Simulation summary

compound; symmetry; case; method; calculated band-gap energy [eV]
Li6O2BrCl; P4/mmm; 1 + 1 superlattice; r2SCAN meta-GGA; 5.31